Computed values

We ran harmonic transition-state theory on r2SCAN+rVV10//rev-vdW-DF2 on the decomposition of surface-bound CH<sub>4</sub> to surface-bound CH<sub>3</sub> and H on Si-terminated NbSi<sub>2</sub>(10-12) bearing a CH<sub>3</sub> precoverage of 7.8 per nm² (simulation cell of 1.53 nm² in the surface plane) (remark: the same calculation in rev-vdW-DF2 missed its lab check on clean surfaces' barriers; the surface itself rearranges; the layer rearranges into a higher form than its reference, and a lower one may exist; may include a further rebuilding of the surface) and found that its log10 of the reverse rate constant in s⁻¹ at 300 °C, per site at unit coverages is 5.9.
We ran HSE06 ΔSCF on r2SCAN geometries on an O atom (neighbours In at 2.12 Å (which has 5 O), In at 2.13 Å (6 O), In at 2.22 Å (4 O), In at 2.52 Å (6 O); 3.56 Å from the defect) at an O vacancy holding one H (charge -1; as H on metal; the missing O was bonded to 3 In; nearest metals In at 1.8 Å, In at 2.2 Å, In at 2.2 Å, In at 2.9 Å and In at 3.6 Å) in amorphous 10:1:1 indium-gallium-zinc oxide (remark: not checked against measurements; a learned potential made the glass; it may ionize in a larger cell; metals trap two of the electrons, and in HSE06 such forms are almost never as stable as charge +1; without the cell's charged background, about 0.2 eV higher per unit of positive charge) and found that its O 1s binding energy relative to the average for oxygen in the defect-free film is -0.71 eV.
When the W<sub>Hf</sub>–Sn<sub>Hf</sub> center in monoclinic hafnia (charge -2, spin 1, about C1 symmetry, nucleus: O with 3 Hf at 2.15 to 2.21 Å and 1 W at 2.16 Å, 2.16 Å from the atom with the most spin) is calculated with r2SCAN on HSE06 geometries, the ¹⁷O quadrupolar coupling constant C<sub>Q</sub> is -1.50 MHz and the spin density integrated over the atom's Voronoi cell is 0.063 electrons.
We ran transition-state theory with Eckart tunneling on ωB97M-V//ωB97X-D3(BJ) on the reaction of MoOF<sub>4</sub> with H<sub>2</sub>O<sub>2</sub> to form MoO(OOH)F<sub>3</sub> and HF in the gas phase (remark: this method missed its lab check on rates) and found that its log₁₀[k<sub>∞</sub>(100 °C)/(cm³ molec⁻¹ s⁻¹)] is -18.8, its log₁₀[k<sub>∞</sub>(200 °C)/(cm³ molec⁻¹ s⁻¹)] is -17.8, its log₁₀[k<sub>∞</sub>(300 °C)/(cm³ molec⁻¹ s⁻¹)] is -17.0 and its log₁₀[k<sub>∞</sub>(400 °C)/(cm³ molec⁻¹ s⁻¹)] is -16.5.
We ran RPBE//rev-vdW-DF2 on SiH<sub>3</sub>N(CH<sub>3</sub>)<sub>2</sub>* dissociation into SiH<sub>2</sub>N(CH<sub>3</sub>)<sub>2</sub>* and H* on Si-terminated NiSi<sub>2</sub>(111) with 15.6 preadsorbed Ni atoms per nm² (simulation cell of 1.15 nm² in the surface plane) and found that its barrier height from the adsorbed reactant to the transition state is 0.53 eV and its TS energy vs. gas-phase reactant is -0.54 eV.
When a Zn atom (bonded to 4 O; to 5 O without the defect; 2.69 Å from the defect) at interstitial H (charge -1; as a hydroxyl; nearest metals Ga at 2.5 Å, Zn at 2.7 Å, Ga at 2.8 Å, Zn at 2.9 Å and In at 2.9 Å) in amorphous 1:3:6 indium-gallium-zinc oxide is calculated with r²SCAN (remark: such values missed their lab check; a learned potential made the glass; metals trap two of the electrons, and in HSE06 such forms are almost never as stable as charge +1; includes a lasting rearrangement of the glass), the C_Q(⁶⁷Zn) is -26.0 MHz and the asymmetry parameter η of the electric field gradient tensor is 0.71.
When N-site S at a full basal ⟨a⟩ screw dislocation in aluminum nitride in P6<sub>3</sub>mc (Burgers vector 1/3⟨11-20⟩, line along ⟨11-20⟩, core structure: shuffle set, in the middle of a six-membered ring, one defect per 12.4 Å of line) is calculated with r²SCAN (remark: not checked against measurements), the (+1/-1) transition level above the bulk valence band maximum for the defect at the dislocation core is 4.01 eV.
When the band of the scissor of NH2 bonded to Si (7 modes per cell) at the reacting site before the step N-H* + MoCl5 → N-MoCl4* + HCl on β-Si3N4(0001) with 6.0 NH2 and 6.0 NH per nm² (1.5 nm² cell) is calculated with GGA-PBEsol (remark: not checked against measurements; rough, from few k-points), the integrated IR absorption intensity per cell, summed over both in-plane polarisations is 52 km/mol.
When a Hf atom (in C12H28HfO4; bonded to 4 O, and to O of the surface) of reacted Hf(OiPr)4 (split into C9H21HfO3 (on O) and C3H7O (on Si)) on a-SiO<sub>2</sub> (4.1 OH/nm²) (adsorbed at a surface density of 0.34 × 10¹⁴ per cm²) is calculated with r2SCAN ΔSCF on r2SCAN+rVV10 geometries (remark: its lab check passed, but had no case like this; one small patch, and a learned potential made the glass; the surface is metastable, as it has a lower form; its calibration, in a metal, may not carry over; other products may be lower; less sure for a transition metal in a compound), the Hf 4f7/2 binding energy (referenced to the vacuum level of the adsorbate-free surface, calibrated to one measured line) is 21.29 eV.
We ran rev-vdW-DF2 on adsorbed CH<sub>3</sub>C(CH)O on Ir(100) and found that its nearest-neighbour C_ads–Ir_surf distance is 2.04 angstrom, its nearest-neighbour O_ads–Ir_surf distance is 2.13 angstrom, its internal C-H bond length of the adsorbate is 1.10 angstrom, its max. C-C bond length (adsorbate) is 1.50 angstrom and its internal C-O bond length of the adsorbate is 1.35 angstrom.
When silicon atoms randomly occupying aluminum lattice sites in ruthenium aluminide in Pm-3m (25.0 defects per 100 lattice sites, i.e. 50% of the Al sublattice, static lattice, directionally averaged) is calculated with r2SCAN + Kubo-Greenwood on PBEsol geometries, the ρ<sub>res</sub> is 7.6 μΩ-cm and the residual electrical resistivity normalized by defect concentration is 0.30 μΩ cm per % of sites.
When GaAs (F-43m) with Zr on 3.12% of the Ga sites (6.9×10²⁰ cm⁻³) (periodic array of neutral dopants, at the undoped r2SCAN lattice, no spin-orbit coupling) is calculated with LAK on r2SCAN geometries (remark: not checked against measurements; one dopant per cell can't show mixed charge states), the number of mobile carriers per dopant in the bands of the host is 0.00.